With B2GP-PLYP-D3(BJ)//ωB97X-D3(BJ), we obtain for the gas-phase dissociative electron attachment e⁻ + Fe(CO)(NO) → Fe(CO)⁻ + NO (remark: not checked against measurements) a 0 K thermochemical threshold energy of 0.79 eV. With r2SCAN-D4//ωB97X-D3(BJ), we obtain for the reaction PtI(g) + e⁻ → Pt⁺(g) + I⁻(g) + e⁻ (remark: not checked against measurements) a 0 K thermochemical threshold energy of 8.78 eV. With PBE0-D3(BJ)//ωB97X-D3(BJ), we obtain for the ionizing electron–BCl(NH2)2 collision in the gas phase that yields the BCl(NH2) cation, a neutral NH2 fragment and 2 free electrons (remark: not checked against measurements) a 0 K thermochemical threshold energy of 12.29 eV. With CCSD(T)//ωB97X-D3(BJ), we obtain for Ti(OH)3⁻ formation by electron attachment to gas-phase TiF(OH)3 with loss of a neutral fluorine atom (remark: not checked against measurements) a 0 K thermochemical threshold energy of 5.54 eV. Calculations on the gas-phase dissociative electron attachment e⁻ + MoCp(OH) → Mo(OH) + Cp⁻ with r2SCAN-D4//ωB97X-D3(BJ) (remark: not checked against measurements) yield a 0 K thermochemical threshold energy of 2.09 eV. Calculations on the gas-phase dissociative electron attachment e⁻ + AsCl2(NEtMe) → AsCl(NEtMe)⁻ + Cl with CCSD(T)//ωB97X-D3(BJ) (remark: not checked against measurements) yield a 0 K thermochemical threshold energy of 1.84 eV. With CCSD(T)//ωB97X-D3(BJ), we obtain for the ionizing electron–NiCl2(OH2) collision in the gas phase that yields the NiCl2 cation, a neutral H2O fragment and 2 free electrons (remark: not checked against measurements; a ground state's spin is unsure) a 0 K thermochemical threshold energy of 12.35 eV. With ωB97M-V//ωB97X-D3(BJ), we obtain for the gas-phase dissociative ionization e⁻ + Cu(acac)(OH2) → Cu(OH2) + acac⁺ (rearranged) + 2 e⁻ (acac: acetylacetonato) (remark: not checked against measurements) a 0 K thermochemical threshold energy of 12.17 eV. With r2SCAN-D4//ωB97X-D3(BJ), we obtain for the gas-phase dissociative electron attachment e⁻ + BCl(OEt) → B(OEt)⁻ (as loosely held pieces) + Cl (remark: not checked against measurements) a 0 K thermochemical threshold energy of 2.49 eV. With r2SCAN-D4//ωB97X-D3(BJ), we obtain for the gas-phase dissociative ionization e⁻ + Ta(NEt)I3 → TaI3 + NEt⁺ (rearranged) + 2 e⁻ (remark: not checked against measurements; a ground state's spin is unsure) a 0 K thermochemical threshold energy of 13.02 eV. With r2SCAN-D4//ωB97X-D3(BJ), we obtain for the gas-phase dissociative ionization e⁻ + SeH(NMe2) → Se(NMe2) + H⁺ + 2 e⁻ (remark: not checked against measurements) a 0 K thermochemical threshold energy of 16.22 eV. With B2GP-PLYP-D3(BJ)//ωB97X-D3(BJ), we obtain for the gas-phase dissociative ionization e⁻ + ZnCl2(NMe3) → ZnCl(NMe3)⁺ + Cl + 2 e⁻ (remark: not checked against measurements) a 0 K thermochemical threshold energy of 10.34 eV.